First-principles data

Au(111) on SnO2(101) (rutile structure) by r2SCAN+rVV10 with HSE06 band edges => n-SBH 0.07 eV [lab value: Au on SnO2: Schottky barrier for electrons = 0.98 eV (298 K, photoresponse)]